Calculated properties

We ran HISS on Hf-site Zn near the a-HfO2/a-InGaZnO4 interface (distance to interface 2 = 2.6 Å, in a-HfO2, O coordination number 6) (remark: one site in one model; a metastable level in HSE06; includes a wider rearrangement of the stack; the same calculation in HSE06 missed its lab check) and found that its 0/-1 CTL referenced to the VBM of amorphous InGaZnO4 is 2.52 eV. When a Ga atom (bonded to 4 O; 2.07 Å from the defect) at an O vacancy (charge +2; the missing O was bonded to 2 Ga and 1 Zn; nearest metals Ga at 2.0 Å, Ga at 2.1 Å, Zn at 2.5 Å, Ga at 3.3 Å and Ga at 3.4 Å) in non-crystalline Ga-Zn oxide of metal composition Ga:Zn = 1:1 is calculated with r2SCAN (remark: such values missed their lab check; a learned potential made the glass), the C_Q (e²qQ/h) of ⁷¹Ga is -18.7 MHz and the quadrupolar asymmetry parameter η_Q is 0.77. When the Fe-Li pair (Fe_Ga–Li_Ga) in monoclinic Ga2O3 (charge -1, spin 2, on the Ga site with 4 O at a mean 1.84 Å and the Ga site with 6 O at a mean 2.00 Å, about C1 symmetry, nucleus: O with 3 Ga at 1.88 to 2.09 Å and 1 Fe at 2.01 Å, 2.01 Å from the atom with the most spin) is calculated with HSE06, the ¹⁷O A-tensor eigenvalue of smallest magnitude is -6.89 MHz, the intermediate-magnitude principal value of the ¹⁷O hyperfine tensor is -8.23 MHz, the principal component of A(¹⁷O) with the largest absolute value is -13.6 MHz and the core-polarisation term of the isotropic ¹⁷O HFCC is 1.31 MHz. We ran PBE0-D3(BJ)//ωB97X-D3(BJ) on gaseous Y(NH2)(OiPr)2 (name: amidodiisopropoxoyttrium) (remark: not checked against measurements) and found that its vertical ionisation energy (VIE) is 8.32 eV, its adiabatic ionization potential is 7.78 eV, its VEA is 0.27 eV, its electron affinity E(optimized neutral) − E(optimized anion) is 0.47 eV and its vertical detachment energy of the anion is 0.66 eV. We ran r²SCAN+rVV10 on SiI4 on a distorted clean cubic TaN(100) surface (molecular adsorption, coverage 0.65 nm⁻²) (remark: this method missed its lab check; partly dissociated, with a bond stretched by over 18%; the thin slab distorts; the surface is metastable, as it has a lower form; at best metastable, as a reacted form is lower in r2SCAN+rVV10) and found that its E_ads (negative for stable adsorption) is -5.18 eV. When an O vacancy with added 2 H near the interface of SiO2 on the polar faces of 4H-SiC (5.0 Å deep in amorphous SiO2 measured from interface 1, SiO2 on the (0001) Si face of 4H-SiC) is calculated with HSE06 (remark: one site in one model; one charge is only metastable; the passivant doesn't stay bonded at the defect; this method missed its lab check), the Fermi level above the 4H-SiC VBM at which charge states +4 and +3 have equal formation energy is -0.15 eV, the Fermi level above the 4H-SiC VBM at which charge states +4 and +2 have equal formation energy is -1.42 eV, the Fermi level above the 4H-SiC VBM at which charge states +3 and +2 have equal formation energy is -2.69 eV, the Fermi level above the 4H-SiC VBM at which charge states +2 and 0 have equal formation energy is -0.05 eV and the Fermi level above the 4H-SiC VBM at which charge states +1 and 0 have equal formation energy is -2.02 eV. When interstitial I in RhSi (space group Pnma) (another low-energy configuration, substitutional I on the Si sublattice with the ejected Si left off-lattice, I with 6 Rh and 3 Si neighbors and 0.10 Å from the closest Si site of the perfect crystal) is calculated with r2SCAN (remark: not checked against measurements; the lowest interstitial has a host atom off its site, which may take a high barrier to reach; the small cell strains the interstitial, raising its energy), the ΔE without ZPE vs. the lowest-energy r2SCAN site (I next to 6 Rh and 4 Si, host Si off-lattice) is 0.05 eV. We ran r²SCAN+rVV10 on initially bare Rh(111), after adsorbing 5.4 Cl per nm² (0.75 nm² cell) (remark: r2SCAN+rVV10's magnetism here may be an artefact) and found that its no. of broken back bonds (whole cell) is 0. When the Au-Sb pair (Au_Si–Sb_Si) in c-Si (ground-state structure at each charge state q) is calculated with HSE06 (remark: the spin is unsure), the charge-state transition level (+/0) referenced to the VBM is 0.29 eV, the pressure coefficient of the (+1/0) transition level relative to the valence band maximum is -5 meV/GPa and the pressure dependence of the (+1/0) level depth below E_C, d(E_C − E_T)/dP is -13 meV/GPa. We ran r²SCAN+rVV10 on the reaction Si-O + HBr → Si-Br + H-O of one molecule with one Si-O bond in amorphous La2Si2O7 (at one 1.7 Å bond picked for a low product, with the attacked Si bonded to 4 O, and the leaving O to 2 Si at an angle of 140° to the bond, in the product) (remark: a learned potential made the glass; other bonds change too; the molecule splits at another bond first) and found that its Bader charge on the attacked Si atom is 3.07 e, its net atomic charge of the leaving O from Bader analysis is -1.53 e, its Bader charge on the Br atom of the molecule is -0.71 e and its Bader charge of the transferred hydrogen is 0.68 e. When Cl trapped at a vacancy of V in V2AlC (space group P63/mmc) (Cl next to 3 V, one Al atom moved from its own site to a site of V) is calculated with r2SCAN (remark: rough, from a coarse k-mesh), the trace of the relaxation volume tensor is 7.3 Å^3. When an O atom (of a hydroxyl; neighbours In at 2.10 Å (which has 6 O), In at 2.14 Å (5 O); H at 0.995 Å; 1.0 Å from the defect) at interstitial H (charge +1; as a hydroxyl; nearest metals Zn at 2.6 Å, In at 2.6 Å, Ga at 2.6 Å, In at 2.7 Å and Zn at 2.8 Å) in amorphous InGaZnO4 (a-InGaZnO4) is calculated with LAK with a full core hole on r²SCAN geometries (remark: such values missed their lab check; a learned potential made the glass; includes a lasting rearrangement of the glass), the change in oxygen K-edge X-ray absorption onset energy from that of the same atom without the defect is 1.31 eV and the O K-edge XAS centroid shift vs. the same atom in the defect-free structure is 1.05 eV. When one Cl2 molecule in non-crystalline GeSe2 (deepest energy well in a single cell, centered 2.97 Å from the closest atom of the undisturbed matrix, with a closest contact of 2.90 Å between Cl and Se) is calculated with r²SCAN+rVV10 (remark: not checked against measurements; a learned potential made the glass; for the intact gas, which may also react with the glass), the E(host + dissolved gas) − E(host) − E(free gas) is -0.32 eV and the zero-point energy correction to the solution energy is 0.02 eV. We ran ωB97M-V/SMD//B3LYP-D4 with 12 explicit outer waters and a learned potential's vibrations on the aqueous conversion of [B(C2H3O2)2(OH)(H2O)] (tetrahedral, singlet, ligand bound by 2 carboxyl O) to [B(C2H3O2)(C2H4O2)(OH)2] (tetrahedral, singlet, ligand bound by 2 carboxyl O, protonated at carboxyl O) (balanced by liquid water; ligand, in any protonation state: acetate) (remark: not checked against measurements; unsure by about 10 kJ/mol) and found that its ΔG° at 25 °C is 11.0 kJ/mol. When monoclinic ZrO2 (space group P21/c) (300 K, relaxation-time approximation) is calculated with HSE06 (partly with r²SCAN force constants) + Boltzmann transport (3- and 4-phonon and isotope scattering) (remark: the host's anharmonic force constants fit less well than usual), the Λ_ph at 10% cumulative κ_ph is 2.4 nm, the Λ_ph at 50% cumulative κ_ph is 27 nm and the Λ_ph at 90% cumulative κ_ph is 230 nm. When Al(CH3CH(CH2)CH3)(Me-amd) adsorbed on Al-terminated Ni2Al3(10-11) (Me-amd: N,N'-dimethylacetamidinate) is calculated with rev-vdW-DF2, the longest C-N bond length in the adsorbate is 1.55 angstrom. We ran r²SCAN with a full core hole on an O atom (neighbours Ga at 1.79 Å (which has 4 O), Zn at 1.92 Å (3 O), Zn at 1.93 Å (4 O); 2.71 Å from the defect) at an O vacancy (charge 0; the missing O was bonded to 1 Ga and 2 Zn; nearest metals Ga at 1.6 Å, Zn at 1.6 Å, Zn at 1.7 Å, Zn at 3.2 Å and Ga at 3.3 Å) in amorphous Ga-Zn oxide (Ga:Zn = 1:5) (1 eV broadening, energy scale calibrated to ZnO's measured peak) (remark: such values missed their lab check; a learned potential made the glass) and found that its X-ray absorption onset E_onset at the O K edge (0.25 Mb criterion) is 531.94 eV, its O K-edge XAS centroid (528–548 eV) is 538.60 eV and its X-ray energy at which the O K-edge absorption has its only peak is 536.5 eV. When Be on Ga's site next to a vacancy of As in zinc-blende GaAs (space group F-43m) (charge -1, spin 1/2, about Cs symmetry, nucleus: Ga with 4 As at 2.45 to 2.46 Å, 4.14 Å from the atom with the most spin) is calculated with HSE06 (remark: this charge is never the stable one; the isotropic part lacks core polarization), the ⁶⁹Ga A-tensor eigenvalue of least magnitude is 117 MHz, the intermediate-magnitude principal value of the ⁶⁹Ga hyperfine tensor is 119 MHz and the principal value of A(⁶⁹Ga) with the greatest magnitude is 135 MHz. We ran rev-vdW-DF2 on Al(CH3CH(CH2)CH3)F2 adsorbed on Al/Ru-terminated RuAl(110) and found that its maximum C–C bond distance in the adsorbate is 1.54 angstrom, its d_C–H of the adsorbed species is 1.15 angstrom and its d_Al–F of the adsorbed species is 1.69 angstrom. When Ag on Zr's site in PbZrO3 (space group Pbam) is calculated with r²SCAN with HSE06 band edges, the lowest charge state that is stable is -3 e. We ran r²SCAN ΔSCF on r²SCAN+rVV10 geometries on a C atom (bonded to 3 H and N; one of 4 alike) of intact adsorbed SiMe2(NMe2)2 on clean In0.5Ga0.5As(110) (θ = 0.69 nm⁻²) (remark: not checked against measurements; the alloy is an ordered stand-in) and found that its carbon 1s core-level shift (CLS) vs. the C atom with 3 H and one N as nearest neighbours in the free SiMe2(NMe2)2 molecule is -0.20 eV, its initial-state C 1s binding-energy shift vs. C bound to 3 H and N in gas-phase bis(dimethylamino)dimethylsilane is 0.99 eV and its core-hole screening component of the C 1s XPS chemical shift (relative to C with 3 H and one N as bonded neighbors in SiMe2(NMe2)2 vapor) is -1.19 eV. When a neutral N atom on Si's site in H-covered 3C-SiC(001)(2×1) (surface supercell of 1.52 nm²) is calculated with RPBE//r²SCAN+rVV10 (remark: r2SCAN+rVV10 missed its lab check; the dopant has lost some of that site's bonds), the 9th-layer-to-top-layer segregation energy with that site's H lost as gas-phase ½ H2, negative meaning favourable is -3.85 eV. When the reaction Al(N(CH3)2)3* → Al(N(CH3)2)2* + N(CH3)2* on Al-terminated D023-ZrAl3(110) is calculated with rev-vdW-DF2, the r(Al···N) of the scissile bond in the transition structure is 2.85 angstrom, the ν_imag of the transition state (magnitude, slab frozen) is 99 cm-1, the net QTAIM charge on the adsorbate in the transition state is -1.48 e and the ZPE difference between transition state and initial state is -0.01 eV. When the Mn-S pair (Mn_Ga–S_N) in wurtzite GaN (overall spin moment 4 μB when the defect charge is +1, 5 μB when it is 0, metastable arrangement when it is +1) is calculated with r2SCAN (remark: the carrier changes its orbital on the way; such barriers missed their lab check, and real ones can be far lower), the classical barrier for electron capture at charge state +1 (configuration-coordinate diagram) is 0.21 eV, the non-radiative electron-capture barrier by Marcus theory, starting from charge state +1 is 0.24 eV and the nonradiative hole capture barrier in the Marcus approximation, charge state 0 before capture is 0.06 eV.